Computed values

crystal  case  theory  remark  E$_b$ (positive = bound) vs. F_i at 5.1 Å depth in GaN, E$_F$ = (E$_V$ + E$_C$)/2 of GaN [eV]
nitrogen dangling bond with three Ga neighbours plus an added F atom, near the interface of an Al$_2$O$_3$ on GaN(0001) stack  interface 2 (Al$_2$O$_3$ on N-polar GaN(000$\bar{1}$)), 1.3 Å into the GaN  HSE06 hybrid DFT  one site in one model; the site was built around H, so may be tight; a lower structure may be missing; the passivant doesn't stay bonded at the defect; the defect moves or rebonds away from this site; not checked against measurements  2.24